Computed values

A surface Mg atom (bonded to 5 O, and to N of the adsorbate; 0.2 Å above the adsorbate-free surface's top heavy atom; one of 3 alike) beside intact adsorbed Hf(NMe2)4 on MgO(100) (clean surface) (coverage 0.71 per nm²) was studied in PBEsol ΔSCF on r²SCAN+rVV10 geometries (remark: its lab check passed, but had no case like this; its calibration, in a metal, may not carry over), where its Mg 2p3/2 XPS binding energy referred to the vacuum level of the surface before adsorption and calibrated to a single measured peak equals 53.35 eV.